Computed values

[HSE] NaLi2BiBr6 (R3): calculated E_gap = 4.2 eV